DFT results

At the r2SCAN on r2SCAN+rVV10 geometries level, a C atom (bonded to 3 H and Si; one of 3 alike) of intact adsorbed SiMe3F on bare Si(100), with buckled dimers (p(2×2)) (coverage 0.85 per nm²) (remark: at best metastable, as a reacted form is lower) shows a Bader charge of C (ground state) of -0.85 e, a Bader charge of C (with the core hole, counting its charge) of -1.45 e, an adsorbate's gain of Bader electrons with the core hole (which overstates the charge transfer) of 0.12 and a range of the initial-state C 1s shifts over the like atoms (highest less lowest) of 0.18 eV. At the r2SCAN on r2SCAN+rVV10 geometries level, a C atom (in C4H4S; bonded to H, C and S, and to Ru of the surface) of reacted thiophene (rearranged) on adsorbate-free Ru (0001) facet (θ = 0.99 nm⁻²) (remark: other products may be lower) shows a Bader charge of C (ground state) of -0.27 e, a Bader charge of C (with the core hole, counting its charge) of -1.19 e and an adsorbate's gain of Bader electrons with the core hole (which overstates the charge transfer) of 0.89. At the r2SCAN on r2SCAN+rVV10 geometries level, a C atom (bonded to 3 H and N; one of 6 alike) of intact adsorbed Ga(NMe2)3 on hydroxylated α-cristobalite SiO2(101) (single silanols, 4.9 OH/nm²) (θ = 0.61 nm⁻²) (remark: at best metastable, as a reacted form is lower) shows a Bader charge of C (ground state) of 0.45 e, a Bader charge of C (with the core hole, counting its charge) of -0.74 e, an adsorbate's gain of Bader electrons with the core hole (which overstates the charge transfer) of 0.09 and a range of the initial-state C 1s shifts over the like atoms (highest less lowest) of 0.27 eV. At the r2SCAN on r2SCAN+rVV10 geometries level, a C atom (bonded to 3 H and C; one of 2 alike) of intact adsorbed tricarbonyl(2,3-dimethylbutadiene)ruthenium on adsorbate-free W (110) facet (θ = 0.88 nm⁻²) (remark: at best metastable, as a reacted form is lower) shows a Bader charge of C (ground state) of 0.02 e. According to r2SCAN on r2SCAN+rVV10 geometries, a C atom (in C9H24HfN3; bonded to 3 H and C; C-C 1.53 Å; one of 2 alike) of the adsorbed product of the step Hf(NEtMe)4 → Hf(NEtMe)3* + NEtMe* on clean (-111)-oriented monoclinic HfO2 surface (θ = 0.76 nm⁻²) (remark: the product may have lower forms) has a Bader charge of C (ground state) of 0.05 e, a Bader charge of C (with the core hole, counting its charge) of -1.09 e and an adsorbate's gain of Bader electrons with the core hole (which overstates the charge transfer) of 0.19. At the r2SCAN on r2SCAN+rVV10 geometries level, a C atom (in C8H8O2Ru; bonded to O and Ru; one of 2 alike) of the adsorbed product of the step Ru(chd)(CO)3 → Ru(chd)(CO)2* + CO (chd = 1,3-cyclohexadiene) on β-Si3N4(0001) with 6.0 NH2 and 6.0 NH per nm² (coverage 0.67 per nm²) (remark: the product may have lower forms) shows a Bader charge of C (ground state) of 0.90 e, a Bader charge of C (with the core hole, counting its charge) of 0.33 e, an adsorbate's gain of Bader electrons with the core hole (which overstates the charge transfer) of 0.15 and a range of the initial-state C 1s shifts over the like atoms (highest less lowest) of 0.07 eV. At the r2SCAN on r2SCAN+rVV10 geometries level, a C atom (bonded to 2 H and 2 C; C-C 1.51 to 1.52 Å) of gaseous butanol (BuOH) (isolated molecule) shows a Bader charge of C (ground state) of 0.06 e and a Bader charge of C (with the core hole, counting its charge) of -1.06 e. According to r2SCAN on r2SCAN+rVV10 geometries, a C atom (in CH3O; bonded to 3 H and O) of reacted SiMe3(OMe) (split into C3H9Si (on O) and CH3O (on Mo)) on Mo(110) with half a monolayer of O adsorbed at three-fold hollows in a (2×1) pattern (θ = 0.89 nm⁻²) (remark: other products may be lower) has a Bader charge of C (ground state) of 0.44 e, a Bader charge of C (with the core hole, counting its charge) of -0.65 e and an adsorbate's gain of Bader electrons with the core hole (which overstates the charge transfer) of 0.43. According to r2SCAN on r2SCAN+rVV10 geometries, a C atom (bonded to 3 H and O) of intact adsorbed MeOH on pristine Si0.5Ge0.5(100) with buckled dimers in a p(2×2) arrangement (θ = 0.82 nm⁻²) (remark: one random arrangement of the alloy; less sure, as electrons probably drifted into a level that the hole pulls down) has a Bader charge of C (with the core hole, counting its charge) of -0.68 e and an adsorbate's gain of Bader electrons with the core hole (which overstates the charge transfer) of 0.29. At the r2SCAN on r2SCAN+rVV10 geometries level, a C atom (in CH3O3S, which has no bond to the surface; bonded to 3 H and S) of reacted MeSO3H (split into CH3O3S (with no bond to the surface) and H (on O)) on O/TiN(111) (1 ML in bulk-continuation N sites, 1/3 of the O present as OH) (θ = 1.08 nm⁻²) (remark: an idealized termination; other products may be lower) shows a Bader charge of C (ground state) of -0.21 e. According to r2SCAN on r2SCAN+rVV10 geometries, a C atom (in C5MoO5; bonded to O and Mo; one of 2 alike) of reacted Mo(CO)6 (split into C5MoO5 (on Co) and CO (on Co)) on adsorbate-free Co (0001) facet (θ = 1.19 nm⁻²) (remark: other products may be lower) has a Bader charge of C (ground state) of 0.94 e, a Bader charge of C (with the core hole, counting its charge) of 0.30 e, a local spin moment of C (ground state) of 0.00 μB, a local spin moment of C (with the core hole) of -0.15 μB and an adsorbate's gain of Bader electrons with the core hole (which overstates the charge transfer) of 0.92. At the r2SCAN on r2SCAN+rVV10 geometries level, a C atom (bonded to 3 H and C) of gaseous ethoxytrimethylsilane (SiMe3(OEt)) (isolated molecule) shows a Bader charge of C (ground state) of 0.10 e and a Bader charge of C (with the core hole, counting its charge) of -1.08 e. According to r2SCAN on r2SCAN+rVV10 geometries, a C atom (bonded to 2 H and 2 C) of gaseous trichloro(propyl)silane (Si(nPr)Cl3) (in the isolated-molecule limit) has a Bader charge of C (ground state) of 0.07 e and a Bader charge of C (with the core hole, counting its charge) of -1.06 e. At the r2SCAN on r2SCAN+rVV10 geometries level, a C atom (bonded to O and W, and to O of the surface) of intact adsorbed W(CO)6 on bare, unpassivated (100) MgO (θ = 0.71 nm⁻²) (remark: less sure, as electrons probably drifted into a level that the hole pulls down) shows a Bader charge of C (with the core hole, counting its charge) of 0.29 e and an adsorbate's gain of Bader electrons with the core hole (which overstates the charge transfer) of 0.62. At the r2SCAN on r2SCAN+rVV10 geometries level, a C atom (bonded to N and 3 C; C-N 1.46 Å, C-C 1.54 to 1.55 Å) of intact adsorbed W(NtBu)2(NMe2)2 on pristine (0001) facet of α-phase Al2O3 (θ = 0.73 nm⁻²) shows a Bader charge of C (ground state) of 0.41 e, a Bader charge of C (with the core hole, counting its charge) of -0.66 e and an adsorbate's gain of Bader electrons with the core hole (which overstates the charge transfer) of 0.20. At the r2SCAN on r2SCAN+rVV10 geometries level, a C atom (in a molecule with no bond to the surface; bonded to 2 H and 2 C; one of 2 alike) of intact adsorbed Ru(EtCp)2 on amorphous InGaZnO4 with 6.9 OH per nm² (coverage 0.86 per nm²) (remark: one small patch, and a learned potential made the glass; the surface is metastable, as it has a lower form) shows a Bader charge of C (ground state) of 0.12 e, a Bader charge of C (with the core hole, counting its charge) of -1.07 e, an adsorbate's gain of Bader electrons with the core hole (which overstates the charge transfer) of 0.07 and a range of the initial-state C 1s shifts over the like atoms (highest less lowest) of 0.06 eV. According to r2SCAN on r2SCAN+rVV10 geometries, a C atom (bonded to 3 H and N; C-N 1.45 Å; one of 4 alike) of intact adsorbed HfCp(NMe2)3 on Ir(111), with a quarter layer of O in fcc hollows (2×2) (coverage 0.98 per nm²) (remark: the hole is probably overscreened in this small cell; a charge-transfer final state, so the main line may lie higher) has a Bader charge of C (with the core hole, counting its charge) of -0.77 e and an adsorbate's gain of Bader electrons with the core hole (which overstates the charge transfer) of 0.69. At the r2SCAN on r2SCAN+rVV10 geometries level, a C atom (in C2H3O2; bonded to 2 O and C) of reacted acetic acid (split into C2H3O2 (on Zr) and H (on O)) on clean (-111)-oriented monoclinic ZrO2 surface (θ = 0.75 nm⁻²) (remark: other products may be lower; less sure, as electrons probably drifted into a level that the hole pulls down) shows a Bader charge of C (with the core hole, counting its charge) of 0.47 e and an adsorbate's gain of Bader electrons with the core hole (which overstates the charge transfer) of 0.28. According to r2SCAN on r2SCAN+rVV10 geometries, a C atom (bonded to O and Co, and to 2 Ru and Al of the surface; one of 2 alike) of intact adsorbed Co(CO)3(NO) on bare, unpassivated (110) RuAl (θ = 1.00 nm⁻²) (remark: at best metastable, as a reacted form is lower) has a Bader charge of C (ground state) of 0.34 e, a Bader charge of C (with the core hole, counting its charge) of -0.31 e, an adsorbate's gain of Bader electrons with the core hole (which overstates the charge transfer) of 1.05 and a range of the initial-state C 1s shifts over the like atoms (highest less lowest) of 0.10 eV. At the r2SCAN on r2SCAN+rVV10 geometries level, a C atom (bonded to 3 H and C) of intact adsorbed Pt(MeCp)Me3 on clean NiSi(010) surface (indexed in Pnma with b as the shortest axis) (θ = 0.89 nm⁻²) (remark: the thin slab distorts; the surface is metastable, as it has a lower form; partly dissociated, with a bond stretched by over 18%; at best metastable, as a reacted form is lower; a charge-transfer final state, so the main line may lie higher) shows a Bader charge of C (with the core hole, counting its charge) of -1.14 e and an adsorbate's gain of Bader electrons with the core hole (which overstates the charge transfer) of 0.51. At the DFT (r2SCAN) level, H in an interstitial position in 4H-SiC (4H polytype, charge -1, atom: C with 4 Si at 1.86 to 1.90 Å, 2.2 Å from the defect) shows a Bader charge of C (ground state) of -2.73 e and a change in the Bader charge of C (from the perfect crystal) of 0.00 e. At the r2SCAN on r2SCAN+rVV10 geometries level, a C atom (in C2H6N; bonded to 3 H and N; one of 2 alike) of the adsorbed product of the step SiMe3(NMe2) → SiMe3* + NMe2* on bare TiO2 rutile (110) surface (θ = 0.87 nm⁻²) (remark: the product may have lower forms) shows a Bader charge of C (ground state) of 0.35 e, a Bader charge of C (with the core hole, counting its charge) of -0.76 e and an adsorbate's gain of Bader electrons with the core hole (which overstates the charge transfer) of 0.25. At the r2SCAN on r2SCAN+rVV10 geometries level, a C atom (bonded to O and W; C-O 1.14 Å, C-W 2.08 Å) of intact adsorbed W(CO)6 on clean C54-TiSi2(001) (θ = 0.64 nm⁻²) (remark: the thin slab distorts; the surface is metastable, as it has a lower form; at best metastable, as a reacted form is lower) shows a Bader charge of C (ground state) of 0.97 e, a Bader charge of C (with the core hole, counting its charge) of 0.31 e and an adsorbate's gain of Bader electrons with the core hole (which overstates the charge transfer) of 0.90. At the r2SCAN on r2SCAN+rVV10 geometries level, a C atom (bonded to 3 H and Si; one of 3 alike) of gaseous (dimethylamino)trimethylsilane (SiMe3(NMe2)) (in the isolated-molecule limit) shows a Bader charge of C (ground state) of -0.65 e, a Bader charge of C (with the core hole, counting its charge) of -1.35 e and a range of the initial-state C 1s shifts over the like atoms (highest less lowest) of 0.08 eV.